First-principles data

CsInO8W2 in P-3m1, #164, -3% biaxial (10-10) strain at constant perpendicular cell length by optB88-vdW → calculated band gap 4.71 eV
As2Ga4NSb in I-4, #82 by HSEsol+SOC → calculated band gap 0.27 eV